Calculated properties

crystal & functional & remark & result & expt. \\
\hline
single-layer MoSSe (S side down)/TiC (100) & r2SCAN+rVV10 with HSE06 band edges & this method failed a lab check: a barrier's change between two contacts, against spectra & electron barrier 0.343 eV; hole barrier 1.604 eV & - \\
TbHg (100) (Pm-3m)/ZnIn2Se4 (100) (I-4) contact & r2SCAN+rVV10 with HSE06 band edges & this method failed a lab check: a barrier's change between two metals on one substrate; 4f levels left out & electron barrier 0.08 eV; hole barrier 1.74 eV & - \\
CdSe (000-1) covered by Tb & r2SCAN with HSE06 band edges & this method failed a lab check: a barrier's change between two contacts on one III–V crystal; this method failed a lab check: a barrier's change between two nitrides or other such compounds on Si or Ge; 4f levels left out & electron barrier -0.24 eV; hole barrier 1.65 eV & - \\
Nb4N5 (100) (I4/m)/HfSiO4 (101) (I4_1/amd) contact & r2SCAN+rVV10 with HSE06 band edges & this method failed a lab check: a barrier's change between two metals on one substrate & electron barrier 3.16 eV; hole barrier 4.13 eV & - \\
P63/mcm Zr5Al3C(0001) on Fm-3m Na2Se(111) & r2SCAN+rVV10 with HSE06 band edges & this method failed a lab check: a barrier's change between two metals on one substrate & electron barrier 0.42 eV; hole barrier 2.53 eV & - \\
amorphous AlO1.29N0.14/InP interface & r2SCAN with hybrid band edges & a learned potential made the glass; this method failed its lab check & electron barrier 2.608 eV; hole barrier 2.542 eV & - \\
TaN on BAs(110) & r2SCAN with HSE06 band edges & this method failed a lab check: a barrier's change between two contacts on one III–V crystal; this method failed a lab check: a barrier's change between two nitrides or other such compounds on Si or Ge & electron barrier 1.68 eV; hole barrier 0.08 eV & - \\
TaSb2 (10-1) (C2/m)/SrS2 (100) (I4/mcm) contact & r2SCAN+rVV10 with HSE06 band edges & this method failed a lab check: a barrier's change between two metals on one substrate & electron barrier 1.87 eV; hole barrier 0.50 eV & - \\
SiGe (001) covered by WIr3 & r2SCAN with HSE06 band edges & this method failed its lab check & electron barrier 0.89 eV; hole barrier 0.14 eV & - \\
c-BN (110) covered by SrSi & r2SCAN with HSE06 band edges & this method failed its lab check & electron barrier 1.53 eV; hole barrier 4.26 eV & - \\
Sb (0001)/LaGaO3 (120) (orthorhombic perovskite structure) & r2SCAN+rVV10 with HSE06 band edges & - & electron barrier 2.27 eV & - \\
GaAs (001) covered by Ti5Si3 & r2SCAN with HSE06 band edges & this method failed a lab check: a barrier's change between two contacts on one III–V crystal; this method failed a lab check: a barrier's change between two nitrides or other such compounds on Si or Ge & electron barrier 0.75 eV; hole barrier 0.48 eV & - \\
Ni(111) on Nb2O5(111) (B-type pentoxide structure) & r2SCAN+rVV10 with HSE06 band edges & - & electron barrier 0.60 eV & - \\
AlGaN2 (0001) covered by Pd2B & r2SCAN with HSE06 band edges & this method failed its lab check & electron barrier 2.12 eV; hole barrier 2.07 eV & - \\
SrPd2 (100) (Fd-3m)/SrTiO3 (100) (Pm-3m) contact & r2SCAN+rVV10 with HSE06 band edges & this method failed a lab check: a barrier's change between two metals on one substrate & electron barrier 0.11 eV; hole barrier 3.23 eV & - \\
amorphous Hf0.9Be0.1O1.9/GaN interface & r2SCAN with hybrid band edges & a learned potential made the glass; this method failed a lab check: barrier for electrons & electron barrier 1.851 eV & - \\
Pd2Ge on Ga2AsP(110) & r2SCAN with HSE06 band edges & this method failed a lab check: a barrier's change between two contacts on one III–V crystal; this method failed a lab check: a barrier's change between two nitrides or other such compounds on Si or Ge & electron barrier 1.09 eV; hole barrier 0.72 eV & - \\
ZrIr3 (110) (Pm-3m)/CuAlS2 (101) (I-42d) contact & r2SCAN+rVV10 with HSE06 band edges & this method failed a lab check: a barrier's change between two metals on one substrate & electron barrier 2.01 eV; hole barrier 1.13 eV & - \\
single-layer HfS2/Au (111) & r2SCAN+rVV10 with HSE06 band edges & this method failed a lab check: a barrier's change between two contacts, against spectra & electron barrier 0.309 eV; hole barrier 1.744 eV & - \\
ZnO (10-10) covered by Cd & r2SCAN with HSE06 band edges & this method failed its lab check & electron barrier 0.09 eV; hole barrier 2.41 eV & - \\
MnPt (110) (P4/mmm)/La2Zr2O7 (110) (Fd-3m) contact & r2SCAN+rVV10 with HSE06 band edges & this method failed a lab check: a barrier's change between two metals on one substrate & electron barrier 1.96 eV; hole barrier 3.59 eV & - \\
GaAs (001) covered by Pd & r2SCAN with HSE06 band edges & this method failed a lab check: a barrier's change between two contacts on one III–V crystal; this method failed a lab check: a barrier's change between two nitrides or other such compounds on Si or Ge & electron barrier 0.72 eV; hole barrier 0.51 eV & Pd on GaAs: Schottky barrier for electrons 0.93 eV (film, 1e+16 carriers per cm³, MOCVD-grown GaAs, metal deposited in UHV, I-V), Schottky barrier for holes 0.49 eV (single crystal, (100) face, 300 K, p-type, chemically etched surface, I-V) \\
Hf4CuSi4 on BP(001) & r2SCAN with HSE06 band edges & this method failed its lab check & electron barrier 0.83 eV; hole barrier 1.12 eV & - \\
Cu3Au(111) on TeO2(101) (paratellurite structure) & r2SCAN+rVV10 with HSE06 band edges & - & electron barrier 1.52 eV & - \\
Pb(001) on HfO2(111) (baddeleyite structure) & r2SCAN+rVV10 with HSE06 band edges & - & electron barrier 1.49 eV & - \\
amorphous Sc0.8Al0.2O1.5/GaN interface & r2SCAN with hybrid band edges & a learned potential made the glass; this method failed a lab check: barrier for electrons & electron barrier 1.942 eV & - \\
GaN (10-10) covered by ZrNi3 & r2SCAN with HSE06 band edges & this method failed its lab check & electron barrier 1.10 eV; hole barrier 2.05 eV & - \\
LaZn (110) (Pm-3m)/Ag3AsSe3 (11-20) (R3c) contact & r2SCAN+rVV10 with HSE06 band edges & this method failed a lab check: a barrier's change between two metals on one substrate & electron barrier 0.63 eV; hole barrier 0.72 eV & - \\
AlSb (110) covered by MoB & r2SCAN with HSE06 band edges & this method failed its lab check & electron barrier 0.70 eV; hole barrier 0.87 eV & - \\
amorphous Lu0.8Si0.2O0.97N0.42/GaN interface & r2SCAN with hybrid band edges & a learned potential made the glass; this method failed a lab check: barrier for electrons & electron barrier 1.354 eV & - \\
Si (001) covered by GdSi, with interfacial Se & r2SCAN with HSE06 band edges & this method failed its lab check; 4f levels left out & electron barrier 0.33 eV; hole barrier 0.79 eV & - \\
Y3Si5 on ZnO(000-1) & r2SCAN with HSE06 band edges & this method failed its lab check & electron barrier -0.48 eV; hole barrier 2.98 eV & - \\